Simulation summary

According to PBEsol, Ti4MoIr3 (space group I4/mmm) has a B_0 of 237 GPa.